Simulation summary

Compound & Space group & System & experiment & Method & Remark & Result \\
\hline
SrPt$_4$O$_8$ & R$\bar{3}$m & - & - & CHGNet 0.3.0 (machine-learned potential) & - & minimum optical phonon frequency ω$_{min}$ at the Γ point (imaginary modes negative) -69.92 cm⁻¹ \\
MgAsP & C222 & - & - & DFT (PBEsol) & - & threshold energy for strong absorption (10 per micrometer) 1.974 eV; reflectance R at λ = 589 nm 40.15 %; index of refraction at 589 nm 4.366; extinction coefficient k at 589 nm 0.621; index of refraction at 193 nm 1.219; extinction coefficient k at 193 nm 2.437 \\
Li$_2$MgNi$_3$H$_9$ & P$\bar{3}$m1 & (0001) plane strained biaxially by -1.5% & - & HSE06 hybrid DFT & - & density of states within about 0.4 eV of the Fermi energy 0.105 states/eV per atom \\
Pb$_4$SbBr$_5$ & C2/m & - & - & DFT (PBEsol) & doubtful & static dielectric constant 35.9 \\
CdI2-type SiS$_2$ & - & - & - & r²SCAN+D3(BJ) & - & threshold energy for strong absorption (10 per micrometer) 4.092 eV; reflectance R at λ = 589 nm 22.74 %; index of refraction at 589 nm 2.823; extinction coefficient k at 589 nm 0.000; index of refraction at 193 nm 3.607; extinction coefficient k at 193 nm 1.880 \\
Sr$_2$MnReO$_6$ & Fm$\bar{3}$m & at 4 GPa & - & r2SCAN meta-GGA & doubtful & density of states within about 0.2 eV of the Fermi energy 0.399 states/eV per atom; spin polarization near E$_F$ -28.82 %; highest spin magnetic moment among all atomic sites 3.488 μB \\
BaLa$_4$Y$_4$ & I4/mmm & - & - & PET-OMat-S (machine-learned potential) & - & minimum optical phonon frequency ω$_{min}$ at the Γ point (imaginary modes negative) 54.95 cm⁻¹ \\
ZnHgSe2 & P21/m & - & - & DFT-LDA & - & E$_{form}$ -0.33 eV per atom \\
PtCu$_5$ & P4/mmm & - & - & r2SCAN meta-GGA & - & density of states within about 0.2 eV of the Fermi energy 0.320 states/eV per atom \\
Zr$_3$NbC$_2$N$_2$ & R$\bar{3}$m & - & - & DFT (PBEsol) & - & density of states within about 0.2 eV of the Fermi energy 0.303 states/eV per atom \\
Pt$_3$Fe$_4$ & I4/mmm & - & - & DFT (PBEsol) & - & E$_{form}$ -0.07 eV per atom \\
cubic perovskite KNbO$_3$ & - & +1% strain applied along the [001] axis & unstrained KNbO3 (Amm2): refractive index = 2.3 & r2SCAN meta-GGA & - & threshold energy for strong absorption (10 per micrometer) 2.788 eV; reflectance R at λ = 589 nm 20.32 %; index of refraction at 589 nm 2.642; extinction coefficient k at 589 nm 0.000; index of refraction at 193 nm 1.570 \\